[r2SCAN ΔSCF on r2SCAN+rVV10 geometries] α-cristobalite SiO2(101) with 4.9 single silanols per nm², surface O atom (bonded to Si, and to Ru of the adsorbate; accepting an H bond from O; 0.5 Å below the adsorbate-free surface's top heavy atom) beside the adsorbed product of the step O-H* + Ru(EtCp)(dmpd) → O-Ru(EtCp)* + Hdmpd (dmpd = 2,4-dimethylpentadienyl), coverage 0.61 per nm² (remark: its lab check passed, but had no case like this; the product may have lower forms): core-level O 1s binding energy (from the vacuum level of the adsorbate-free surface, calibrated to one measured line) = 535.80 eV, core-level O 1s binding-energy shift (relative to the substrate's own line) = -2.17 eV, initial-state part of the O 1s shift (relative to the substrate's own line) = -1.26 eV, final-state (screening) part of the O 1s shift (relative to the substrate's own line) = -0.91 eV